Simulation summary

At the r2SCAN+rVV10 level, the reaction O-H* + AlCl3 → O-AlCl2* + HCl (first ligand exchange) on hydroxylated monoclinic ZrO2 (-111) with terminal OH, bridging OH and H2O densities of 2.3, 2.3 and 2.3 nm⁻² respectively (1.33 nm² cell) (remark: other bonds change too) shows a saddle-point distance R(H···Cl) of the bond formed in the reaction of 1.48 angstrom, a saddle-point distance R(Al···O) of the bond formed in the reaction of 1.91 angstrom, a TS bond length of the scissile O-H bond of 1.31 angstrom, a TS bond length of the scissile Al-Cl bond of 3.41 angstrom and a TS imaginary frequency (lower bound) of 249 cm^-1. According to r2SCAN+rVV10, the reaction AsH3(g) + Cl* → AsH2* + HCl(g) (exchange with a surface group; the molecule's H atom bonds to the surface group's Cl atom, and the rest of the molecule stays on the surface) at a surface Ga atom on otherwise clean GaAs(111)A-2×2 (a neighbouring As bears H, 1.66 nm² cell) has a R(H-Cl) in the transition-state geometry, new bond of 1.50 angstrom, a TS bond length of the As–H bond that is cleaved of 2.05 angstrom, a TS bond length of the Ga–Cl bond that is cleaved of 2.46 angstrom and a lower bound on the TS imaginary frequency of 462 cm^-1.